Task: estimate the PBEsol on HSE06 geometries result for a complex of the nitrogen vacancy and a carbon-on-boron substitution in zinc blende boron nitride (charge +1, spin 1/2, about C3v symmetry, nucleus: B with 4 N at 1.56 to 1.57 Å, 5.25 Å from the atom with the most spin, mean of 3 alike).
Answer: isotropic ¹¹B hyperfine coupling a 2.74 MHz, axial ¹¹B hyperfine coupling b (A∥ = a + 2b) 0.55 MHz, quadrupole coupling eQVzz/h of ¹¹B 0.24 MHz and net spin on the atom (in its Voronoi cell) 0.004 electrons